Simulation summary

MgTi$_8$O$_{16}$ in P1, no. 1 by r²SCAN+U => other spins edge below the valence band top 3.08 eV, other spins edge above the conduction band bottom 0.08 eV
Fe2VO4 in C2/m by r²SCAN+U => other spins edge below the valence band top 0.31 eV, other spins edge above the conduction band bottom 0.98 eV
Ba$_3$Cr$_2$O$_8$ in Cc, no. 9 by r²SCAN+U => other spins edge below the valence band top 2.42 eV, other spins edge above the conduction band bottom 0.80 eV
Cs$_3$Rb$_3$MnCl$_8$ in R$\bar{3}$m, no. 166 by r²SCAN+U+rVV10 => other spins edge below the valence band top 0.85 eV, other spins edge above the conduction band bottom 0.18 eV
C$_{14}$H$_{26}$MnO$_{20}$S$_2$ in P$\bar{1}$, no. 2 by r²SCAN+U+rVV10 => other spins edge below the valence band top 0.32 eV, other spins edge above the conduction band bottom 0.00 eV
natrochalcite-type RbCu$_2$H$_3$Se$_2$O$_{10}$ by r²SCAN+U => other spins edge below the valence band top 0.15 eV, other spins edge above the conduction band bottom 1.51 eV
CaNiFeO(PO$_4$)$_2$ in Pnma, no. 62 by r²SCAN+U => other spins edge below the valence band top 0.02 eV, other spins edge above the conduction band bottom 1.75 eV
Fr$_2$LiGdI$_6$ in Fm$\bar{3}$m, no. 225 by r²SCAN+rVV10 => other spins edge below the valence band top 0.01 eV, other spins edge above the conduction band bottom 0.70 eV